Simulation summary

perovskite PbTiO3 with 1 Zr for Ti in 8 formula units (stress-free) was studied in r2SCAN+rVV10 (remark: not checked against measurements; functionals give different forms of the perovskite cell), where its ΔE$_f$ w.r.t. 0.875 PbTiO$_3$ + 0.125 PbZrO$_3$ (both perovskite) equals 23.3 meV per formula unit.